First-principles data

With DFT (LDA), we obtain for the (100) surface of PdNiGe2 (Pmn21) (7.1 Å film) an E_vac − EF of 4.79 eV.

Calculations on a neutral cadmium antisite on the germanium site in ordered CdGe0.5Si0.5O3 (No. 146) (40-atom cell) with DFT (r2SCAN) yield a net spin magnetisation per cell of 2 Bohr magnetons and a largest atomic spin magnetic moment of 0.220 Bohr magnetons.

With PW91, we obtain for B1 AgCl (001) (10.9 Å film) a calculated smallest valence-to-conduction band gap at the same k-point of 2.204 eV. When bulk AgCl (Fm-3m) is measured, the smallest direct gap is 5.15 eV.

With DFT (PBE), we obtain for GaN (10-10) (5.5 Å film) (remark: doubtful: it includes the strain energy of another functional's geometry) an E_surf of 1.87 J/m^2.

With DFT (LDA), we obtain for the (001) surface of rock-salt InN (Fm-3m) (11.6 Å film) an average DOS within approximately ±0.2 eV of the Fermi level of 0.175 states/eV per atom.

Calculations on a neutral iron antisite on the copper site in Mn2FeCuO6 (No. 146) (40-atom cell) with WC (remark: doubtful: the moment doesn't fit the electron count, so bands are partly filled on this k-mesh) yield a calculated E_gap (HOMO-LUMO) of 0.000 eV.

With DFT (PBE), we obtain for a neutral carbon antisite on the nitrogen site (site 1 of 2) in Ti4CN3 (No. 65) (32-atom cell) an average DOS within approximately ±0.4 eV of the Fermi level of 0.359 states/eV per atom.

Calculations on ordered Ga0.5In0.5N (No. 156) with DFT (r2SCAN) yield an a-axis length of 3.359 Å, a c of 5.505 Å, a density of 6.561 g/cm3, a mean distance to the closest neighbouring atom of 1.994 Å and an average distance between In and its 4 nearest neighbours of 2.123 Å.

Calculations on Sc4YN5 (No. 87) with DFT (PBE) yield a C44 of 150.6 GPa, a VRH Poisson's ratio of 0.195, a polycrystalline longitudinal sound velocity of 9.047 km/s, a transverse acoustic velocity vT in polycrystalline form of 5.569 km/s and a ΘD (elastic) of 794.6 K.

Calculations on Al4AuPd (11-20) (No. 166) (6.4 Å film) with DFT (PBE) yield an E_surf of 1.20 J/m^2.

Calculations on a manganese substitutional on titanium in Al9NbTi2 (No. 12) (1 in 6) with DFT (PBEsol) yield an a-axis length of 9.319 Å, a lattice constant b of 3.808 Å, a c of 11.43 Å, a mean dopant–neighbour distance over the 12 closest atoms of 2.774 Å and a ΔV/V (per-atom volumes) of -1.111 %.

Calculations on a boron substitutional on carbon in Ti5C2N3 (No. 166) (25% B) with r²SCAN+rVV10 yield an average DOS within approximately ±0.4 eV of the Fermi level of 0.329 states/eV per atom.

Calculations on Pd (001) (3.9 Å film) with MEAM (force field) yield an E_surf of 1.73 J/m^2. In the lab, Pd (fcc, Fm-3m) shows a mean surface energy of 2.1 J/m².

With DFT (PBE), we obtain for ordered Si1.5Ge0.5C (010) (No. 9) (15.1 Å film) (remark: doubtful: it includes the strain energy of another functional's geometry) an E_surf of 1.26 J/m^2.

Calculations on Si8CGe7 (No. 38) with DFT (r2SCAN) yield an average DOS within approximately ±0.4 eV of the Fermi level of 0.048 states/eV per atom.

Calculations on InP (110) (16.6 Å film) with HSE06@PBE yield a VBM depth below vacuum of 5.56 eV. Measurements on it find an ionisation energy of 5.69 eV (zincblende, (110) face, 300 K, photoemission).

Calculations on a selenium substitutional on iodine in Ca2PI (No. 166) (25% Se) with DFT (PBEsol) (remark: doubtful) yield a net spin magnetisation per cell of 0.407 Bohr magnetons and a largest atomic spin magnetic moment of 0.078 Bohr magnetons.

Calculations on CuAlSnO4 (Imma) with DFT (PBEsol) yield a net spin moment of 0.04 μB/atom.

Calculations on Ni (111) (8.1 Å film) with DFT (PBE) yield a net spin moment of 0.66 μB/atom.

With PET-MAD-S 1.6 (machine-learned potential), we obtain for the (001) surface of rock-salt TaC (Fm-3m) (4.5 Å film) an E_surf of 1.85 J/m^2. Measurements on TaC (phase not stated) find a mean surface energy of 1.29 J/m² (1373 K).

With DFT (LDA), we obtain for bcc In (110) (16.2 Å film) an average DOS within approximately ±0.2 eV of the Fermi level of 0.530 states/eV per atom.

Calculations on a neutral vacancy on the germanium sublattice in a sheet of GeBi2Se2Te2 (28-atom cell) with DFT (PBE) yield an E_vac − EF of 5.16 eV.

With vdW-DF-cx, we obtain for Al2ClF5 (No. 139) (remark: doubtful: it includes the strain energy of another functional's geometry) a ΔHf of -3.08 eV per atom.

Calculations on AlGaO3 (11-20) (No. 161) (9.8 Å film) with DFT (PBEsol) yield an electron affinity (EA) of 4.84 eV.